When an ordered monolayer of the phosphonic acid C7H9O3P (R-PO(OH)2 → RPO3H* + H*, R = benzyl, H* on a surface anion) on pristine m-HfO2(001) is calculated with rev-vdW-DF2 (remark: not checked against measurements; the surface may rebuild to a lower form; a small difference, which magnifies errors; at one density or more, includes a rearrangement of the surface; at one density or more, protons moved, so the layer isn't quite the equation's product), the differential reaction energy per molecule from 2.53 to 3.79 molecules/nm² (negative = favorable) is -2.8 eV.